DFT results

| compound | space group | case | theory | remark | result |
|---|---|---|---|---|---|
| copper(II) bromide | - | neutral Cu-site vacancy (V_{Cu}) in a sheet, 36-atom supercell | PBE+D3(BJ) | doubtful: the cells may be in different spin or electronic states, so their differences needn't come from the stated change | DOS within ~0.4 eV of E_F 0.781 states/eV per atom |
| B3N2P | P3m1 | - | GGA-PBEsol | - | DOS within ~0.4 eV of E_F 0.058 states/eV per atom |
| tantalum | Im-3m | - | GGA-PBEsol | - | DOS within ~0.4 eV of E_F 1.271 states/eV per atom |
| Ge4SiC | P3m1 | neutral Si-on-Ge antisite (site 3 of 4), 24-atom cell | GFN1-xTB (tight binding) | - | DOS within ~0.4 eV of E_F 0.154 states/eV per atom |
| MnFeCoNi5 | P4/mmm | - | GGA-PBEsol | - | DOS within ~0.4 eV of E_F 0.921 states/eV per atom; spin polarization near E_F -15.23 %; highest spin moment of any atom 3.051 Bohr magnetons |
| zirconium | Cmcm | - | GGA-PBE | - | DOS within ~0.4 eV of E_F 1.119 states/eV per atom; direction-averaged Drude plasma frequency 3.955 eV; bulk resistivity × MFP, directional mean 13.70 10⁻¹⁶ Ω m² |
| BaTaS3 | P6_3/mmc | Nb dopant on a Ta site (Nb_{Ta}), 16.7% Nb doping | GGA-PBEsol | doubtful | DOS within ~0.4 eV of E_F 0.261 states/eV per atom |
| RuRh | R-3m | - | GGA-PBE | - | DOS within ~0.4 eV of E_F 1.147 states/eV per atom |
| TaNbAl6 | C2/m | Fe substituting for Al (next to 8 Al, 2 Nb and 2 Ta), 1 in 18 | GGA-PBEsol | - | DOS within ~0.4 eV of E_F 0.333 states/eV per atom; spin polarization near E_F -20.42 %; total spin moment per cell 3.577 Bohr magnetons; highest spin moment of any atom 2.705 Bohr magnetons |
| YAl4 | Imma | - | r2SCAN meta-GGA | - | DOS within ~0.4 eV of E_F 0.276 states/eV per atom |
| TiTaRu2 | P4/mmm | neutral Ti-on-Ta antisite, 32-atom cell | GGA-PBEsol | doubtful | DOS within ~0.4 eV of E_F 0.667 states/eV per atom |
| Hf2Ta3C5 | C2/m | - | GGA-PBE | - | DOS within ~0.4 eV of E_F 0.268 states/eV per atom |
| Ga2Al3 | C2/m | Li substituting for Ga, 1 in 16 | GGA-PBE | doubtful | DOS within ~0.4 eV of E_F 0.371 states/eV per atom |
| NbSiAs | P4/nmm | Zr substituting for Nb, 1 in 8 | r2SCAN meta-GGA | - | DOS within ~0.4 eV of E_F 0.232 states/eV per atom |
| Ta5NbC6 | P2/m | - | WC | - | DOS within ~0.4 eV of E_F 0.318 states/eV per atom |
| ordered In0.25Al0.125Ga0.625 | Fmmm | Hg dopant on a Ga site (Hg_{Ga}) (12-fold site), 20% Hg doping | GGA-PBE | - | DOS within ~0.4 eV of E_F 0.403 states/eV per atom |